DFT results

tetragonal Co2ZrY (#123) by r2SCAN-L -> net magnetic moment μ 0.32 μB/atom
La3MnInS7 (P63) by DFT-PBEsol (remark: not the ground state) -> net magnetic moment μ 0.42 μB/atom
tetragonal Co8Rh (1 0 0) (#139), 3.7 Å thick by DFT-r2SCAN -> net magnetic moment μ 1.89 μB/atom
rhombohedral TlHoSe2 (#166) by DFT-HSE06 -> net magnetic moment μ 1.00 μB/atom
cubic HgDy (#221) by LDA (VWN) -> net magnetic moment μ 2.29 μB/atom
tetragonal CuFeO (#129) by DFT (LDA) (remark: not the ground state) -> net magnetic moment μ 1.09 μB/atom
trigonal SnMn2F6 (#162) by DFT-HSE06 -> net magnetic moment μ 1.11 μB/atom
Co3Ru2, slab model of the (001) surface, thickness ≈ 13 Å, indexed as {110} in the underlying cubic cell, Pd substituted for the outermost Ru by DFT-HSE06 -> net magnetic moment μ 1.30 μB/atom
CoNiCu3 (I4mm), (110) surface, 5.3 Å film by DFT-r2SCAN -> net magnetic moment μ 0.52 μB/atom
K3ReH6 (Fm-3m) by DFT-r2SCAN -> net magnetic moment μ 0.20 μB/atom
rhombohedral NiPd2Co4 (11-20) (#160), 6.4 Å thick by DFT-PBEsol -> net magnetic moment μ 1.23 μB/atom
tetragonal AlAg2Ti (1 1 0) (#123), 4.2 Å thick by DFT-r2SCAN -> net magnetic moment μ 0.41 μB/atom
rhombohedral CoW (11-20) (#166), 5.4 Å thick by DFT-PBEsol -> net magnetic moment μ 0.24 μB/atom
Co2PdNi (I-4m2), (100) surface, 7.3 Å film by BLYP -> net magnetic moment μ 1.19 μB/atom
hexagonal Co2Mn2SiGe (11-20) (#187), 4.0 Å thick by DFT-HSE06 -> net magnetic moment μ 1.85 μB/atom
tetragonal NiCo2Ta (1 0 0) (#119), 7.2 Å thick by DFT-r2SCAN -> net magnetic moment μ 0.69 μB/atom
tetragonal GaNiPdMn (#119) by DFT (LDA) -> net magnetic moment μ 1.00 μB/atom
CuMoO4 (Cmcm), (110) surface, 14.4 Å film by DFT-r2SCAN -> net magnetic moment μ 0.28 μB/atom
monoclinic V2HfO6 (1 1 0) (#12), 9.7 Å thick by AM05 -> net magnetic moment μ 0.22 μB/atom
orthorhombic Co5Mo2Cr (#65) by PBEsol+SOC -> net magnetic moment μ 0.15 μB/atom
GeTiTe3 (R-3), sheet, 1 layer by HSE06+D3(BJ) -> net magnetic moment μ 0.20 μB/atom
monoclinic CuAlNi6 (#12) by r2SCAN+rVV10 -> net magnetic moment μ 0.37 μB/atom
rhombohedral Co2MnFe6 (#148) by DFT (LDA) -> net magnetic moment μ 2.03 μB/atom
PtCoNiCu3 (Cm) by DFT-r2SCAN -> net magnetic moment μ 0.41 μB/atom
trigonal AgCo (10-10) (#164), 4.7 Å thick by DFT-HSE06 -> net magnetic moment μ 0.99 μB/atom
Cs2MnBr6, (111) film, about 12 Å thick (on the ordered crystal's own axes), with Tl for the outermost Cs by DFT-PBEsol -> net magnetic moment μ 0.33 μB/atom
trigonal CoRh2 (10-10) (#164), 9.1 Å thick by DFT-PBEsol -> net magnetic moment μ 0.65 μB/atom
trigonal Al2Ir3Mn (10-10) (#164), 11.0 Å thick by DFT-r2SCAN -> net magnetic moment μ 0.70 μB/atom
cubic GaFe2Mn (#225) by PBEsol+SOC (remark: not the ground state) -> net magnetic moment μ 0.51 μB/atom
orthorhombic PtCe (1 1 0) (#63), 3.6 Å thick by DFT-r2SCAN -> net magnetic moment μ 0.55 μB/atom
BaSr2FeO5 (Immm), (010) surface, 8.8 Å film by DFT-PBEsol -> net magnetic moment μ 0.39 μB/atom
cubic plutonium monobismuthide (PuBi) (#225) by BEEF-vdW (remark: not the ground state) -> net magnetic moment μ 2.54 μB/atom